Calculated properties

Task: estimate the RPBE on r2SCAN geometries result for an excess V atom in non-crystalline Ni$_{50}$Zr$_{50}$ (initial guess: largest voids, structure relaxed, mean across sites) (remark: not checked against measurements; a learned potential made the glass).
Answer: E$_{sol}$ vs. bulk V 0.62 eV and insertion energy at the transition state of the easiest hop, with respect to bulk V 1.44 eV

Q: What does DFT (PBEsol) give for the band of the Zn-O stretch of O bonded to Ga, In and Zn (mixed with the In-O stretch of O bonded to Ga, In and Zn; skeletal bend at Ga bonded to five O; one mode per cell) at the reacting site after the step O-H* + ZnEt2 → O-ZnEt* + C2H6 on a-InGaZnO$_{4}$ with 6.9 surface OH sites per nm² (A$_{cell}$ = 1.2 nm²) (remark: one small patch, and a learned potential made the glass; the product may have lower forms)?
A: The mean bond distance of the stretching bonds is 1.869 Å.

Q: What does r2SCAN on HSE06 geometries give for W on Hf's site next to interstitial O in monoclinic HfO2 (P21/c) (charge -1, spin 1/2, about C1 symmetry, nucleus: O with 1 W at 1.96 Å and 3 Hf at 2.18 to 2.83 Å, 1.96 Å from the atom with the most spin)?
A: The oxygen-17 quadrupole coupling constant (QCC) is -3.51 MHz and the net spin within the atom's Voronoi cell is 0.032 electrons.

Task: estimate the r2SCAN+rVV10 result for antipolar orthorhombic (Pbca) HfO2 with Sc on 6.25% of the cation sites and compensating vacancies on 1.56% of the O sites (clamped to the polar phase's (111) plane at +1% biaxial strain, in its own lowest orientation, one quasi-random Hf30Sc2O63 cell).
Answer: average QTAIM atomic charge of Sc 2.12 e, average QTAIM atomic charge of Hf 2.73 e and average QTAIM atomic charge of O -1.37 e

Task: estimate the HSE06 on r2SCAN+rVV10 geometries result for wurtzite GaN with Zn on 16.7% of the cation sites and Hf on 16.7% of the cation sites ((0001) film at -2% biaxial strain, one quasi-random Ga32Zn8Hf8N48 cell, lowest unconstrained path found for polarization reversal in 48 formula units) (remark: not checked against measurements).
Answer: ferroelectric switching barrier 94.5 meV per formula unit

Q: What does DFT (PBEsol) give for Re_3 on single-layer MoSe$_{2}$ (unreacted on the surface) (remark: the same calculation in r2SCAN+rVV10 missed its lab check; rests on an intact structure that is metastable against reacting with the surface)?
A: The flat-lying to heaped or upright conversion energy is -1.57 eV.

Task: estimate the r2SCAN meta-GGA result for vanadium at the Ge position in tetragonal germanium(IV) oxide (charge +1, atom: Ge with 6 O at 1.86 to 1.92 Å, 2.9 Å from the defect).
Answer: QTAIM atomic charge of Ge in the ground state 2.58 e and change in Ge Bader charge relative to the perfect crystal 0.00 e

Task: estimate the HSE06 hybrid DFT result for a P-on-Ga antisite (P$_\text{Ga}$) in gallium monophosphide (charge +1, spin 1/2, about C3v symmetry, nucleus: P with 4 P at 2.25 to 2.57 Å, part of the defect, 2.57 Å from the atom with the most spin) (remark: the isotropic part lacks core polarization).
Answer: isotropic hfcc a(³¹P) 2267 MHz and ³¹P anisotropic hyperfine coupling constant b (A∥ = a + 2b) 28.7 MHz

Task: estimate the r2SCAN ΔSCF result for an In atom (neighbours O at 2.05, 2.11, 2.13, 2.18 and 2.23 Å; nearest metal Zn at 3.22 Å; 2.33 Å from the defect) at an O vacancy (charge +2; the missing O was bonded to 3 In and 1 Ga; nearest metals In at 2.2 Å, In at 2.3 Å, In at 2.5 Å, Ga at 2.6 Å and Ga at 3.1 Å) in amorphous InGaZnO_x (In/Ga/Zn molar ratio 2/1/3) (remark: not checked against measurements; a learned potential made the glass; without the cell's charged background, about 0.2 eV higher per unit of positive charge).
Answer: In 3d core-level binding energy shift relative to the In average in the defect-free film 0.11 eV

Task: estimate the RPBE//r2SCAN+rVV10 result for the etch step (*O)SiF3 + HF(g) + H2O(g) → *OH + H2O(g) + SiF4(g) (HF breaking the last Si-O back bond, with H2O as the proton's relay; once the site has reacted with 2 HF) on α-cristobalite SiO$_{2}$(101) surface with 4.9 NH$_{2}$ groups per nm² (1.63 nm² slab model) (remark: r2SCAN+rVV10 missed its lab check on barriers; a higher saddle may lie on the way; a lower path may exist; the saddle covers only a later part of the step; the saddle covers only part of the step; the surface is metastable, as it has a lower form).
Answer: backward activation energy E$_{a}$,b (adsorbed products as reference) 0.93 eV

Q: What does ωB97M-V/C-PCM//B3LYP-D4 give for the aqueous-phase F⁻ attack that cleaves the Si–N bond of the SiN_x model cluster Si(OH)$_{3}$-NHSiH$_{3}$ (6 extra explicit H2O, [etchant] = 1 M, associative pathway) (remark: this method missed its lab check; ωB97M-V's Si-N barriers are far below those from measured etch rates)?
A: The effective activation Gibbs energy at 25 °C (maximum rise above the lowest preceding minimum, reactants included) is 47.2 kJ mol⁻¹ and the decadic logarithm of the Eyring–Polanyi rate per bond in s⁻¹ at 25 °C with etchant at 1 mol dm⁻³ is 4.5.

Q: What does HSE06 hybrid DFT give for W substituting for Zn, with H added, near the a-Al$_{2}$O$_{3}$/a-InGaZn$_{4}$O$_{7}$ interface (a-InGaZn$_{4}$O$_{7}$ side of interface 1, d = 2.7 Å) (remark: one site in one model; one charge is only metastable; includes a wider rearrangement of the stack; an unsure charge correction; not checked against measurements)?
A: The (+5/+4) charge transition level above the a-InGaZn$_{4}$O$_{7}$ VBM is 4.29 eV.

Task: estimate the r2SCAN meta-GGA result for a free-standing 1.21 nm thick (010) film of PdSi (Pnma) (7 atomic layers, 300 K, current along [001]) (remark: not checked against measurements).
Answer: ballistic conductance per unit width at E − E$_{F}$ = -0.2 eV 5.21 G₀/nm, ballistic conductance per unit width at E − E$_{F}$ = -0.1 eV 6.06 G₀/nm, ballistic conductance per unit width at E − E$_{F}$ = +0.1 eV 6.09 G₀/nm and ballistic conductance per unit width at E − E$_{F}$ = +0.2 eV 6.06 G₀/nm

Task: estimate the rev-vdW-DF2 with HSE06 band edges result for Sc at the Al position (Sc$_\text{Al}$) in luzonite-type Ga$_{0.75}$Al$_{0.25}$As (ordered compound, μ$_{i}$ set to the pure elements) (remark: not checked against measurements).
Answer: defect formation energy at mid-gap -0.04 eV and ground-state defect charge for E$_{F}$ − E$_{V}$ = E$_{g}$/2 0.00 e

Task: estimate the PBEsol at r2SCAN's lattice result for B at the Si position adjacent to Be at the Si position (B$_\text{Si}$–Be$_\text{Si}$) in 4H-carborundum (4H polytype, -1 charge state, C1 symmetry).
Answer: shortest B–C bond length at the defect 1.608 Å and ⟨d(Be–C)⟩ over 3 C neighbors of the defect Be 1.797 Å

Task: estimate the LAK on r2SCAN geometries result for an O atom (bonded to 1 In and 3 Zn; 2.62 Å from the defect) at an O vacancy with one H 3.8 Å away (charge -1; as H on metal; the missing O was bonded to 3 In and 1 Zn; the metals nearest to the vacant site are Zn at 1.8 Å, In at 1.8 Å, In at 2.2 Å, Zn at 2.9 Å and In at 3.2 Å) in amorphous In-Zn oxide (In:Zn = 2:1) (remark: such values missed their lab check; a learned potential made the glass; it may ionize in a larger cell; metals trap two of the electrons, and in HSE06 such forms are almost never as stable as charge +1; the sign means little, as η is near 1).
Answer: NQCC C_Q for ¹⁷O -1.91 MHz